Relaxed structures from a DFT study of these cases:
- trimethoxy(propyl)silane adsorbed on bare Co(0001)
- the reaction Si(nPr)(OMe)3 → Si(nPr)(OMe)2* + OMe* (Si(nPr)(OMe)3 = trimethoxy(propyl)silane) on bare Co(0001)
- the reaction Si(nPr)(OMe)3 → C6H15O3Si* + H* (by C-H scission; Si(nPr)(OMe)3 = trimethoxy(propyl)silane) on bare Co(0001)

They can include metastable forms and reference structures, such as a clean host or a free molecule. Learned potentials proposed many of the starting structures, and made any amorphous part.

A slab (C6Co112H16O3Si, net moment 200.3 μB), relaxed in r2SCAN+rVV10 with the first 56 atoms held:
138
Lattice="13.0347 0 0 -6.5174 11.2884 0 0 0 27.5" pbc="T T F"
Co 3.724 0.538 6
Co 10.242 0.538 6
Co -0.466 1.344 6
Co 6.052 1.344 6
Co 1.862 2.15 6
Co 8.38 2.15 6
Co 4.19 2.956 6
Co 10.707 2.956 6
Co 0 3.763 6
Co 6.517 3.763 6
Co 2.328 4.569 6
Co 8.845 4.569 6
Co -1.862 5.375 6
Co 4.655 5.375 6
Co 0.466 6.182 6
Co 6.983 6.182 6
Co -3.724 6.988 6
Co 2.793 6.988 6
Co -1.397 7.794 6
Co 5.121 7.794 6
Co 0.931 8.601 6
Co 7.448 8.601 6
Co -3.259 9.407 6
Co 3.259 9.407 6
Co -0.931 10.213 6
Co 5.586 10.213 6
Co -5.121 11.02 6
Co 1.397 11.02 6
Co 5.121 0.269 8.001
Co 11.638 0.269 8.001
Co 0.931 1.075 8.001
Co 7.448 1.075 8.001
Co 3.259 1.881 8.001
Co 9.776 1.881 8.001
Co -0.931 2.688 8.001
Co 5.586 2.688 8.001
Co 1.397 3.494 8.001
Co 7.914 3.494 8.001
Co 3.724 4.3 8.001
Co 10.242 4.3 8.001
Co -0.466 5.107 8.001
Co 6.052 5.107 8.001
Co 1.862 5.913 8.001
Co 8.38 5.913 8.001
Co -2.328 6.719 8.001
Co 4.19 6.719 8.001
Co 0 7.526 8.001
Co 6.517 7.526 8.001
Co -4.19 8.332 8.001
Co 2.328 8.332 8.001
Co -1.862 9.138 8.001
Co 4.655 9.138 8.001
Co 0.466 9.945 8.001
Co 6.983 9.945 8.001
Co -3.724 10.751 8.001
Co 2.793 10.751 8.001
Co -1.398 7.794 10.05
Co -0.932 10.211 10.049
Co 3.71 0.522 10.079
Co 10.237 0.535 10.065
Co -0.473 1.341 10.054
Co 6.05 1.345 10.054
Co 8.378 2.148 10.062
Co 1.858 2.156 10.051
Co 4.191 2.957 10.052
Co 10.704 2.952 10.064
Co -0.005 3.761 10.063
Co 6.517 3.761 10.063
Co 2.325 4.57 10.062
Co 8.845 4.565 10.051
Co -1.866 5.371 10.054
Co 4.651 5.376 10.062
Co 0.463 6.177 10.062
Co 6.976 6.175 10.05
Co -3.732 7.004 10.079
Co 2.789 6.987 10.064
Co 5.114 7.796 10.053
Co 0.931 8.599 10.061
Co 7.461 8.593 10.082
Co -3.281 9.409 10.132
Co 3.254 9.407 10.066
Co 5.584 10.212 10.051
Co -5.107 11.018 10.082
Co 1.396 11.02 10.062
Co 5.14 0.275 11.96
Co 11.632 0.27 11.987
Co 0.911 1.091 11.961
Co 7.451 1.076 11.989
Co 3.258 1.908 11.959
Co 9.773 1.879 11.992
Co -0.938 2.689 11.991
Co 5.586 2.689 11.986
Co 1.39 3.499 11.984
Co 7.911 3.485 11.987
Co 3.722 4.307 11.987
Co 10.239 4.296 11.985
Co -0.466 5.102 11.991
Co 6.044 5.102 11.985
Co 1.861 5.911 11.992
Co 8.369 5.886 11.959
Co -2.314 6.704 11.961
Co 4.181 6.718 11.99
Co 0.009 7.516 11.979
Co 6.492 7.516 11.961
Co 2.326 8.331 11.994
Co -1.832 9.131 11.971
Co 4.648 9.137 11.987
Co 0.477 9.947 11.979
Co 6.96 9.947 11.963
Co 2.793 10.751 11.995
Co -4.196 8.306 12.121
Co -3.721 10.775 12.121
O -4.217 8.27 14.308
O -3.718 10.816 14.308
H 2.503 1.567 14.445
H 7.774 6.494 14.443
H -1.362 8.156 14.731
H -1.023 9.867 14.748
H 4.156 1.016 14.829
H -3.525 6.381 14.839
C 3.093 0.792 14.943
C 8.609 6.99 14.945
H 6.561 10.88 15.117
H 6.176 9.154 15.271
Si -3.9 9.53 15.339
C -1.159 8.998 15.407
H 0.963 8.577 15.461
C 6.557 10.029 15.806
H 2.82 0.761 16.001
H 8.361 7.125 16.001
C 0.137 8.734 16.158
C -2.37 9.23 16.323
O -5.165 9.778 16.324
H 5.904 10.25 16.648
H 0.05 7.844 16.785
H 0.394 9.577 16.804
H -2.521 8.366 16.981
H -2.188 10.08 16.99

A slab (C6Co112H16O3Si, net moment 200.4 μB), relaxed in r2SCAN+rVV10 with the first 56 atoms held:
138
Lattice="13.0347 0 0 -6.5174 11.2884 0 0 0 27.5" pbc="T T F"
Co 3.724 0.538 6
Co 10.242 0.538 6
Co -0.466 1.344 6
Co 6.052 1.344 6
Co 1.862 2.15 6
Co 8.38 2.15 6
Co 4.19 2.956 6
Co 10.707 2.956 6
Co 0 3.763 6
Co 6.517 3.763 6
Co 2.328 4.569 6
Co 8.845 4.569 6
Co -1.862 5.375 6
Co 4.655 5.375 6
Co 0.466 6.182 6
Co 6.983 6.182 6
Co -3.724 6.988 6
Co 2.793 6.988 6
Co -1.397 7.794 6
Co 5.121 7.794 6
Co 0.931 8.601 6
Co 7.448 8.601 6
Co -3.259 9.407 6
Co 3.259 9.407 6
Co -0.931 10.213 6
Co 5.586 10.213 6
Co -5.121 11.02 6
Co 1.397 11.02 6
Co 5.121 0.269 8.001
Co 11.638 0.269 8.001
Co 0.931 1.075 8.001
Co 7.448 1.075 8.001
Co 3.259 1.881 8.001
Co 9.776 1.881 8.001
Co -0.931 2.688 8.001
Co 5.586 2.688 8.001
Co 1.397 3.494 8.001
Co 7.914 3.494 8.001
Co 3.724 4.3 8.001
Co 10.242 4.3 8.001
Co -0.466 5.107 8.001
Co 6.052 5.107 8.001
Co 1.862 5.913 8.001
Co 8.38 5.913 8.001
Co -2.328 6.719 8.001
Co 4.19 6.719 8.001
Co 0 7.526 8.001
Co 6.517 7.526 8.001
Co -4.19 8.332 8.001
Co 2.328 8.332 8.001
Co -1.862 9.138 8.001
Co 4.655 9.138 8.001
Co 0.466 9.945 8.001
Co 6.983 9.945 8.001
Co -3.724 10.751 8.001
Co 2.793 10.751 8.001
Co 6.976 6.186 10.048
Co -3.261 9.408 10.047
Co 3.722 0.536 10.054
Co 10.242 0.54 10.061
Co -0.469 1.346 10.057
Co 6.051 1.34 10.054
Co 8.377 2.147 10.059
Co 1.859 2.162 10.071
Co 4.182 2.961 10.057
Co 10.707 2.959 10.058
Co 0.008 3.768 10.072
Co 6.515 3.761 10.053
Co 2.317 4.572 10.102
Co 8.84 4.566 10.056
Co -1.868 5.387 10.074
Co 4.648 5.373 10.059
Co 0.466 6.188 10.107
Co -3.718 6.987 10.066
Co 2.786 6.971 10.075
Co -1.391 7.776 10.101
Co 5.114 7.798 10.055
Co 0.917 8.585 10.08
Co 7.438 8.604 10.051
Co 3.255 9.406 10.051
Co -0.932 10.213 10.05
Co 5.582 10.217 10.062
Co -5.124 11.022 10.056
Co 1.4 11.017 10.055
Co 5.132 0.273 11.983
Co 11.634 0.271 11.989
Co 0.924 1.069 11.978
Co 7.454 1.075 11.986
Co 3.275 1.839 11.966
Co 9.771 1.877 11.983
Co -0.927 2.692 11.985
Co 5.595 2.677 11.971
Co 7.911 3.488 11.983
Co 3.792 4.283 12.027
Co 10.235 4.27 11.987
Co -0.504 5.103 12.017
Co 6.054 5.102 11.974
Co 8.349 5.902 11.959
Co 4.219 6.745 11.972
Co 6.52 7.528 11.984
Co 2.353 8.34 11.963
Co -4.219 8.354 11.956
Co 4.656 9.15 11.987
Co -1.877 9.168 11.96
Co 0.47 9.963 11.966
Co 6.971 9.951 11.986
Co -3.738 10.753 11.981
Co 2.797 10.754 11.985
Co 1.372 3.444 12.074
Co 1.871 5.936 12.094
Co -2.397 6.729 12.056
Co 0.017 7.554 12.107
O 2.405 4.484 13.414
Si -0.899 6.025 14.056
O -2.52 6.53 14.159
O -0.128 7.528 14.283
H -0.442 3.059 14.711
H 3.592 3.501 14.795
C 2.741 4.186 14.77
H 1.867 7.204 14.803
H -4.076 7.665 14.847
H -2.489 8.475 14.912
H 1.252 8.857 14.991
C -3.014 7.527 15.058
C 1 7.802 15.109
H 10.967 3.486 15.168
H 1.889 3.71 15.259
H 3.008 5.108 15.292
C -1.026 3.546 15.504
C -0.6 5.011 15.61
H 0.451 5.083 15.904
H -2.888 7.188 16.09
H 0.756 7.594 16.154
H -1.171 5.51 16.407
H 11.876 1.735 16.692
C -0.858 2.778 16.808
H 0.184 2.792 17.14
H -1.463 3.217 17.604

A slab (C6Co112H16O3Si, net moment 200.3 μB), relaxed in r2SCAN+rVV10 with the first 56 atoms held:
138
Lattice="13.0347 0 0 -6.5174 11.2884 0 0 0 27.5" pbc="T T F"
Co 3.724 0.538 6
Co 10.242 0.538 6
Co -0.466 1.344 6
Co 6.052 1.344 6
Co 1.862 2.15 6
Co 8.38 2.15 6
Co 4.19 2.956 6
Co 10.707 2.956 6
Co 0 3.763 6
Co 6.517 3.763 6
Co 2.328 4.569 6
Co 8.845 4.569 6
Co -1.862 5.375 6
Co 4.655 5.375 6
Co 0.466 6.182 6
Co 6.983 6.182 6
Co -3.724 6.988 6
Co 2.793 6.988 6
Co -1.397 7.794 6
Co 5.121 7.794 6
Co 0.931 8.601 6
Co 7.448 8.601 6
Co -3.259 9.407 6
Co 3.259 9.407 6
Co -0.931 10.213 6
Co 5.586 10.213 6
Co -5.121 11.02 6
Co 1.397 11.02 6
Co 5.121 0.269 8.001
Co 11.638 0.269 8.001
Co 0.931 1.075 8.001
Co 7.448 1.075 8.001
Co 3.259 1.881 8.001
Co 9.776 1.881 8.001
Co -0.931 2.688 8.001
Co 5.586 2.688 8.001
Co 1.397 3.494 8.001
Co 7.914 3.494 8.001
Co 3.724 4.3 8.001
Co 10.242 4.3 8.001
Co -0.466 5.107 8.001
Co 6.052 5.107 8.001
Co 1.862 5.913 8.001
Co 8.38 5.913 8.001
Co -2.328 6.719 8.001
Co 4.19 6.719 8.001
Co 0 7.526 8.001
Co 6.517 7.526 8.001
Co -4.19 8.332 8.001
Co 2.328 8.332 8.001
Co -1.862 9.138 8.001
Co 4.655 9.138 8.001
Co 0.466 9.945 8.001
Co 6.983 9.945 8.001
Co -3.724 10.751 8.001
Co 2.793 10.751 8.001
Co 3.719 0.537 10.059
Co 10.241 0.536 10.059
Co -0.467 1.341 10.06
Co 6.049 1.345 10.059
Co 1.86 2.147 10.065
Co 8.377 2.15 10.059
Co 4.185 2.955 10.062
Co 10.705 2.953 10.059
Co -0.001 3.762 10.053
Co 6.513 3.763 10.062
Co 2.323 4.568 10.055
Co 8.839 4.569 10.059
Co -1.866 5.37 10.052
Co 4.653 5.373 10.063
Co 0.455 6.2 10.099
Co 6.978 6.181 10.064
Co -3.729 6.989 10.052
Co 2.795 6.986 10.055
Co -1.381 7.791 10.092
Co 5.12 7.793 10.063
Co 0.911 8.587 10.103
Co 7.444 8.6 10.065
Co -3.262 9.404 10.053
Co 3.254 9.405 10.053
Co -0.933 10.214 10.062
Co 5.584 10.212 10.062
Co -5.125 11.018 10.062
Co 1.392 11.016 10.06
Co 5.108 0.278 11.976
Co 11.64 0.267 11.987
Co 0.929 1.073 11.99
Co 7.448 1.09 11.978
Co 3.254 1.881 11.992
Co 9.777 1.883 11.983
Co -0.934 2.676 11.981
Co 5.581 2.69 11.986
Co 1.397 3.489 11.983
Co 7.909 3.499 11.984
Co 3.725 4.295 11.987
Co 10.231 4.295 11.975
Co -0.475 5.082 11.972
Co 6.05 5.106 11.99
Co 1.879 5.902 11.972
Co 8.371 5.912 11.987
Co -2.35 6.712 11.962
Co 4.196 6.716 11.986
Co 6.516 7.525 11.993
Co -4.195 8.331 11.984
Co 2.343 8.327 11.972
Co -1.88 9.143 11.975
Co 4.659 9.138 11.985
Co 6.981 9.943 11.99
Co 0.465 9.964 11.996
Co -3.733 10.753 11.981
Co 2.802 10.752 11.971
Co -0.003 7.516 12.173
H 0.301 10.327 14.166
H -0.069 5.206 14.269
O -0.02 7.267 14.434
H 1.889 9.663 14.564
H 7.566 1.427 14.71
H -1.638 5.969 14.677
H -2.7 8.671 14.67
C -0.56 5.995 14.853
H 9.182 0.799 15.039
C 0.913 9.92 14.997
H -2.131 10.288 15.141
C 8.207 1.001 15.492
C -2.419 9.303 15.524
Si 0.104 8.4 15.653
H -0.344 5.82 15.909
C 1.076 11.017 16.058
H -3.289 9.417 16.171
H 8.339 1.765 16.26
O -1.371 8.708 16.279
H 0.101 11.244 16.504
O 0.962 7.699 16.837
H 1.703 10.635 16.871
C 0.802 7.88 18.238
H -0.175 8.304 18.477
H 1.586 8.54 18.616
H 0.898 6.908 18.725

A slab (C6Co112H16O3Si, net moment 200.3 μB), relaxed in r2SCAN+rVV10 with the first 56 atoms held:
138
Lattice="13.0347 0 0 -6.5174 11.2884 0 0 0 27.5" pbc="T T F"
Co 3.724 0.538 6
Co 10.242 0.538 6
Co -0.466 1.344 6
Co 6.052 1.344 6
Co 1.862 2.15 6
Co 8.38 2.15 6
Co 4.19 2.956 6
Co 10.707 2.956 6
Co 0 3.763 6
Co 6.517 3.763 6
Co 2.328 4.569 6
Co 8.845 4.569 6
Co -1.862 5.375 6
Co 4.655 5.375 6
Co 0.466 6.182 6
Co 6.983 6.182 6
Co -3.724 6.988 6
Co 2.793 6.988 6
Co -1.397 7.794 6
Co 5.121 7.794 6
Co 0.931 8.601 6
Co 7.448 8.601 6
Co -3.259 9.407 6
Co 3.259 9.407 6
Co -0.931 10.213 6
Co 5.586 10.213 6
Co -5.121 11.02 6
Co 1.397 11.02 6
Co 5.121 0.269 8.001
Co 11.638 0.269 8.001
Co 0.931 1.075 8.001
Co 7.448 1.075 8.001
Co 3.259 1.881 8.001
Co 9.776 1.881 8.001
Co -0.931 2.688 8.001
Co 5.586 2.688 8.001
Co 1.397 3.494 8.001
Co 7.914 3.494 8.001
Co 3.724 4.3 8.001
Co 10.242 4.3 8.001
Co -0.466 5.107 8.001
Co 6.052 5.107 8.001
Co 1.862 5.913 8.001
Co 8.38 5.913 8.001
Co -2.328 6.719 8.001
Co 4.19 6.719 8.001
Co 0 7.526 8.001
Co 6.517 7.526 8.001
Co -4.19 8.332 8.001
Co 2.328 8.332 8.001
Co -1.862 9.138 8.001
Co 4.655 9.138 8.001
Co 0.466 9.945 8.001
Co 6.983 9.945 8.001
Co -3.724 10.751 8.001
Co 2.793 10.751 8.001
Co 1.859 2.156 10.048
Co -1.398 7.793 10.047
Co 3.711 0.521 10.08
Co 10.237 0.535 10.065
Co -0.474 1.341 10.052
Co 6.048 1.344 10.057
Co 8.377 2.147 10.062
Co 4.192 2.958 10.053
Co 10.703 2.952 10.064
Co -0.005 3.762 10.061
Co 6.516 3.76 10.065
Co 2.326 4.571 10.061
Co 8.844 4.565 10.051
Co -1.866 5.37 10.053
Co 4.652 5.375 10.063
Co 0.463 6.178 10.062
Co 6.976 6.175 10.052
Co -3.733 7.005 10.08
Co 2.789 6.988 10.063
Co 5.116 7.796 10.055
Co 0.93 8.599 10.06
Co 7.461 8.592 10.086
Co -3.282 9.41 10.129
Co 3.255 9.407 10.064
Co -0.933 10.212 10.052
Co 5.585 10.212 10.051
Co -5.108 11.018 10.084
Co 1.395 11.019 10.061
Co 5.135 0.271 11.972
Co 11.632 0.271 11.988
Co 0.907 1.098 11.954
Co 7.451 1.076 11.986
Co 3.261 1.909 11.958
Co 9.773 1.879 11.993
Co -0.94 2.692 11.99
Co 5.585 2.687 11.989
Co 1.391 3.501 11.98
Co 7.911 3.485 11.987
Co 3.722 4.307 11.988
Co 10.239 4.296 11.984
Co -0.466 5.103 11.99
Co 6.045 5.102 11.987
Co 1.86 5.912 11.991
Co 8.369 5.885 11.96
Co -2.312 6.703 11.958
Co 4.182 6.717 11.989
Co 0.007 7.518 11.981
Co 6.494 7.515 11.968
Co 2.327 8.33 11.99
Co -1.834 9.13 11.968
Co 4.648 9.137 11.985
Co 0.476 9.944 11.98
Co 6.959 9.945 11.967
Co 2.792 10.751 11.991
Co -4.191 8.304 12.127
Co -3.729 10.778 12.119
O -4.192 8.261 14.313
O -3.875 10.837 14.283
H 7.987 6.4 14.511
H 1.604 1.297 14.641
H 3.377 1.468 14.566
H -1.285 8.722 14.602
H -1.092 11.221 14.704
H -3.283 6.432 14.753
C 2.555 0.84 14.921
C 8.816 6.963 14.947
H 0.969 9.816 14.881
Si -3.502 9.497 15.184
C -1.693 9.287 15.456
C -0.914 10.603 15.596
C 0.582 10.371 15.742
H 7.646 0.027 15.797
H 2.614 0.731 16.006
H 8.661 7.074 16.023
H -6.035 10.609 16.172
H -1.535 8.652 16.336
H 6.86 8.846 16.299
H -1.292 11.176 16.45
O -4.258 9.602 16.622
H 0.805 9.79 16.641
C 7.356 9.728 16.713
H 7.097 9.825 17.765

A slab (C6Co112H16O3Si, net moment 200.3 μB), relaxed in r2SCAN+rVV10 with the first 56 atoms held:
138
Lattice="13.0347 0 0 -6.5174 11.2884 0 0 0 27.5" pbc="T T F"
Co 3.724 0.538 6
Co 10.242 0.538 6
Co -0.466 1.344 6
Co 6.052 1.344 6
Co 1.862 2.15 6
Co 8.38 2.15 6
Co 4.19 2.956 6
Co 10.707 2.956 6
Co 0 3.763 6
Co 6.517 3.763 6
Co 2.328 4.569 6
Co 8.845 4.569 6
Co -1.862 5.375 6
Co 4.655 5.375 6
Co 0.466 6.182 6
Co 6.983 6.182 6
Co -3.724 6.988 6
Co 2.793 6.988 6
Co -1.397 7.794 6
Co 5.121 7.794 6
Co 0.931 8.601 6
Co 7.448 8.601 6
Co -3.259 9.407 6
Co 3.259 9.407 6
Co -0.931 10.213 6
Co 5.586 10.213 6
Co -5.121 11.02 6
Co 1.397 11.02 6
Co 5.121 0.269 8.001
Co 11.638 0.269 8.001
Co 0.931 1.075 8.001
Co 7.448 1.075 8.001
Co 3.259 1.881 8.001
Co 9.776 1.881 8.001
Co -0.931 2.688 8.001
Co 5.586 2.688 8.001
Co 1.397 3.494 8.001
Co 7.914 3.494 8.001
Co 3.724 4.3 8.001
Co 10.242 4.3 8.001
Co -0.466 5.107 8.001
Co 6.052 5.107 8.001
Co 1.862 5.913 8.001
Co 8.38 5.913 8.001
Co -2.328 6.719 8.001
Co 4.19 6.719 8.001
Co 0 7.526 8.001
Co 6.517 7.526 8.001
Co -4.19 8.332 8.001
Co 2.328 8.332 8.001
Co -1.862 9.138 8.001
Co 4.655 9.138 8.001
Co 0.466 9.945 8.001
Co 6.983 9.945 8.001
Co -3.724 10.751 8.001
Co 2.793 10.751 8.001
Co 3.722 0.536 10.064
Co 10.239 0.537 10.062
Co -0.468 1.343 10.063
Co 6.049 1.341 10.061
Co 1.86 2.148 10.062
Co 8.376 2.148 10.062
Co 4.187 2.954 10.056
Co 10.704 2.955 10.062
Co -0.005 3.761 10.061
Co 6.514 3.763 10.065
Co 2.323 4.568 10.061
Co 8.842 4.566 10.062
Co -1.866 5.375 10.062
Co 4.654 5.38 10.077
Co 0.463 6.181 10.062
Co 6.979 6.182 10.068
Co -3.726 6.987 10.059
Co 2.796 6.984 10.076
Co -1.4 7.793 10.063
Co 5.115 7.788 10.076
Co 0.927 8.599 10.06
Co 7.444 8.598 10.061
Co -3.261 9.407 10.061
Co 3.254 9.408 10.058
Co -0.934 10.212 10.063
Co 5.582 10.213 10.057
Co -5.122 11.02 10.061
Co 1.392 11.018 10.063
Co 5.117 0.266 11.989
Co 11.638 0.272 11.986
Co 0.929 1.076 11.99
Co 7.446 1.07 11.985
Co 3.255 1.878 11.989
Co 9.778 1.879 11.986
Co -0.934 2.688 11.988
Co 5.58 2.678 11.979
Co 1.391 3.487 11.98
Co 7.919 3.485 11.988
Co 3.719 4.287 11.975
Co 10.242 4.3 11.986
Co -0.473 5.104 11.985
Co 6.055 5.097 11.998
Co 1.851 5.91 11.99
Co 8.387 5.913 11.978
Co -2.329 6.72 11.989
Co 4.185 6.721 12.03
Co -0.007 7.527 11.985
Co 6.525 7.533 11.991
Co -4.184 8.336 11.979
Co 2.32 8.341 11.979
Co -1.863 9.139 11.99
Co 4.649 9.151 11.976
Co 0.46 9.943 11.988
Co 6.984 9.955 11.975
Co -3.725 10.75 11.99
Co 2.789 10.755 11.987
H 6.277 7.641 14.195
H 6.129 4.831 14.348
H 1.871 6.308 14.357
H 8.045 3.224 14.586
H 2.809 4.829 14.694
H 6.372 9.277 14.88
C 2.607 5.852 15.035
O 3.79 6.645 15.011
C 6.562 8.221 15.094
H 6.544 2.537 15.215
C 6.632 4.704 15.326
H 7.633 8.074 15.264
C 7.281 3.33 15.367
H 7.405 5.479 15.362
H 2.165 5.815 16.036
O 5.819 7.819 16.221
H 7.771 3.16 16.33
Si 4.776 6.575 16.342
H 4.848 4.135 16.416
C 5.608 4.926 16.444
H 2.488 8.216 17.143
H 6.099 4.837 17.42
O 3.91 6.793 17.699
C 3.187 7.993 17.956
H 3.87 8.837 18.073
H 2.625 7.854 18.878

A slab (C6Co112H16O3Si, net moment 200.3 μB), relaxed in r2SCAN+rVV10 with the first 56 atoms held:
138
Lattice="13.0347 0 0 -6.5174 11.2884 0 0 0 27.5" pbc="T T F"
Co 3.724 0.538 6
Co 10.242 0.538 6
Co -0.466 1.344 6
Co 6.052 1.344 6
Co 1.862 2.15 6
Co 8.38 2.15 6
Co 4.19 2.956 6
Co 10.707 2.956 6
Co 0 3.763 6
Co 6.517 3.763 6
Co 2.328 4.569 6
Co 8.845 4.569 6
Co -1.862 5.375 6
Co 4.655 5.375 6
Co 0.466 6.182 6
Co 6.983 6.182 6
Co -3.724 6.988 6
Co 2.793 6.988 6
Co -1.397 7.794 6
Co 5.121 7.794 6
Co 0.931 8.601 6
Co 7.448 8.601 6
Co -3.259 9.407 6
Co 3.259 9.407 6
Co -0.931 10.213 6
Co 5.586 10.213 6
Co -5.121 11.02 6
Co 1.397 11.02 6
Co 5.121 0.269 8.001
Co 11.638 0.269 8.001
Co 0.931 1.075 8.001
Co 7.448 1.075 8.001
Co 3.259 1.881 8.001
Co 9.776 1.881 8.001
Co -0.931 2.688 8.001
Co 5.586 2.688 8.001
Co 1.397 3.494 8.001
Co 7.914 3.494 8.001
Co 3.724 4.3 8.001
Co 10.242 4.3 8.001
Co -0.466 5.107 8.001
Co 6.052 5.107 8.001
Co 1.862 5.913 8.001
Co 8.38 5.913 8.001
Co -2.328 6.719 8.001
Co 4.19 6.719 8.001
Co 0 7.526 8.001
Co 6.517 7.526 8.001
Co -4.19 8.332 8.001
Co 2.328 8.332 8.001
Co -1.862 9.138 8.001
Co 4.655 9.138 8.001
Co 0.466 9.945 8.001
Co 6.983 9.945 8.001
Co -3.724 10.751 8.001
Co 2.793 10.751 8.001
Co 1.855 2.155 10.048
Co 3.706 0.526 10.085
Co 10.236 0.537 10.065
Co -0.474 1.341 10.052
Co 6.047 1.341 10.051
Co 8.376 2.149 10.064
Co 4.191 2.957 10.051
Co 10.702 2.954 10.062
Co -0.006 3.761 10.063
Co 6.516 3.761 10.064
Co 2.326 4.568 10.061
Co 8.843 4.565 10.06
Co -1.864 5.373 10.056
Co 4.653 5.375 10.061
Co 0.461 6.174 10.052
Co 6.979 6.178 10.056
Co -3.727 6.988 10.053
Co 2.791 6.985 10.061
Co -1.408 7.81 10.081
Co 5.115 7.795 10.057
Co 0.935 8.597 10.05
Co 7.446 8.599 10.053
Co -3.25 9.423 10.138
Co 3.257 9.408 10.061
Co -0.943 10.196 10.087
Co 5.583 10.215 10.054
Co -5.106 11.013 10.083
Co 1.393 11.022 10.055
Co 5.132 0.284 11.963
Co 11.634 0.269 11.987
Co 0.906 1.095 11.96
Co 7.449 1.076 11.987
Co 3.256 1.914 11.955
Co 9.772 1.88 11.991
Co -0.941 2.692 11.988
Co 5.585 2.691 11.986
Co 1.391 3.501 11.981
Co 7.91 3.489 11.992
Co 3.723 4.309 11.988
Co 10.237 4.293 11.988
Co -0.468 5.104 11.99
Co 6.05 5.103 11.987
Co 1.865 5.909 11.989
Co 8.372 5.897 11.973
Co -2.329 6.697 11.969
Co 4.185 6.717 11.988
Co 0.02 7.505 11.957
Co 6.499 7.515 11.97
Co -4.214 8.307 11.98
Co 2.333 8.328 11.982
Co 4.648 9.138 11.985
Co 0.489 9.946 11.964
Co 6.962 9.942 11.969
Co 2.798 10.753 11.989
Co -1.845 9.116 12.13
Co -3.742 10.778 12.135
H 8.557 7.689 14.217
O -1.785 9.091 14.334
O -3.668 10.932 14.315
H 2.642 1.668 14.634
H 0.104 9.921 14.564
H 1.121 0.74 14.653
H 6.121 7.078 14.719
H 0.007 8.143 14.691
H 6.883 9.468 14.673
C 2.171 0.739 14.96
C -0.484 9.083 14.952
Si -3.162 9.576 15.111
C -4.443 8.252 15.167
C 7.192 8.794 15.484
C 6.161 7.685 15.63
H 5.16 8.087 15.799
H -4.137 7.502 15.91
H 2.253 0.642 16.042
H -0.577 9.178 16.034
H 7.215 9.407 16.394
H 6.413 7.018 16.459
O -2.785 10.085 16.615
H -2.201 8.414 17.723
C -2.846 9.295 17.794
H -3.869 8.964 17.994
H -2.505 9.91 18.626

A slab (C6Co112H16O3Si, net moment 200.7 μB), relaxed in r2SCAN+rVV10 with the first 56 atoms held:
138
Lattice="13.0347 0 0 -6.5174 11.2884 0 0 0 27.5" pbc="T T F"
Co 3.724 0.538 6
Co 10.242 0.538 6
Co -0.466 1.344 6
Co 6.052 1.344 6
Co 1.862 2.15 6
Co 8.38 2.15 6
Co 4.19 2.956 6
Co 10.707 2.956 6
Co 0 3.763 6
Co 6.517 3.763 6
Co 2.328 4.569 6
Co 8.845 4.569 6
Co -1.862 5.375 6
Co 4.655 5.375 6
Co 0.466 6.182 6
Co 6.983 6.182 6
Co -3.724 6.988 6
Co 2.793 6.988 6
Co -1.397 7.794 6
Co 5.121 7.794 6
Co 0.931 8.601 6
Co 7.448 8.601 6
Co -3.259 9.407 6
Co 3.259 9.407 6
Co -0.931 10.213 6
Co 5.586 10.213 6
Co -5.121 11.02 6
Co 1.397 11.02 6
Co 5.121 0.269 8.001
Co 11.638 0.269 8.001
Co 0.931 1.075 8.001
Co 7.448 1.075 8.001
Co 3.259 1.881 8.001
Co 9.776 1.881 8.001
Co -0.931 2.688 8.001
Co 5.586 2.688 8.001
Co 1.397 3.494 8.001
Co 7.914 3.494 8.001
Co 3.724 4.3 8.001
Co 10.242 4.3 8.001
Co -0.466 5.107 8.001
Co 6.052 5.107 8.001
Co 1.862 5.913 8.001
Co 8.38 5.913 8.001
Co -2.328 6.719 8.001
Co 4.19 6.719 8.001
Co 0 7.526 8.001
Co 6.517 7.526 8.001
Co -4.19 8.332 8.001
Co 2.328 8.332 8.001
Co -1.862 9.138 8.001
Co 4.655 9.138 8.001
Co 0.466 9.945 8.001
Co 6.983 9.945 8.001
Co -3.724 10.751 8.001
Co 2.793 10.751 8.001
Co -0.47 1.344 10.047
Co 6.052 1.341 10.045
Co 0.011 3.754 10.043
Co 6.518 3.763 10.045
Co 6.978 6.183 10.049
Co 2.795 6.989 10.036
Co -3.26 9.406 10.047
Co 3.259 9.411 10.05
Co -0.933 10.212 10.048
Co -5.124 11.015 10.046
Co 3.718 0.549 10.053
Co 10.239 0.539 10.059
Co 8.379 2.147 10.062
Co 1.861 2.151 10.115
Co 4.185 2.956 10.111
Co 10.708 2.958 10.059
Co 2.324 4.559 10.11
Co 8.846 4.565 10.056
Co -1.868 5.387 10.077
Co 4.645 5.363 10.053
Co 0.455 6.197 10.06
Co -3.713 6.986 10.071
Co -1.392 7.779 10.113
Co 5.118 7.795 10.059
Co 0.917 8.587 10.084
Co 7.44 8.596 10.055
Co 5.583 10.214 10.062
Co 1.397 11.015 10.054
Co 5.114 0.28 11.973
Co 11.626 0.269 11.984
Co 0.894 1.037 11.969
Co 7.452 1.07 11.982
Co 9.776 1.876 11.985
Co -0.912 2.695 11.983
Co 5.636 2.677 11.967
Co 7.92 3.496 11.98
Co 10.253 4.274 11.987
Co -0.444 5.089 11.993
Co 6.039 5.098 11.976
Co 1.859 5.943 11.951
Co 8.35 5.902 11.959
Co 4.187 6.709 11.973
Co 6.505 7.518 11.989
Co -4.213 8.348 11.961
Co 2.357 8.346 11.958
Co 4.66 9.14 11.987
Co -1.878 9.17 11.97
Co 6.977 9.94 11.984
Co 0.467 9.962 11.97
Co -3.731 10.764 11.972
Co 2.792 10.751 11.985
Co 3.261 1.856 12.103
Co 1.379 3.505 12.127
Co 3.742 4.311 12.112
Co -2.383 6.718 12.069
Co 0.015 7.548 12.11
O 2.821 3.204 13.466
Si -0.807 5.925 14.047
O -2.427 6.423 14.17
O -0.038 7.424 14.305
H -0.639 2.925 14.648
H 1.956 6.949 14.718
C 2.913 3.126 14.884
H -3.994 7.502 14.92
H 1.476 8.642 14.94
H -2.417 8.331 15.007
C -2.928 7.372 15.118
C 1.152 7.608 15.07
H 3.885 2.712 15.16
H 2.116 2.481 15.262
H 10.89 3.536 15.285
H 2.813 4.129 15.307
C -1.072 3.467 15.501
C -0.461 4.867 15.56
H 0.623 4.795 15.705
H -2.787 6.989 16.131
H 0.95 7.412 16.126
H -0.851 5.413 16.431
H 11.766 1.659 16.688
C -0.852 2.664 16.776
H 0.214 2.569 16.999
H -1.323 3.152 17.634
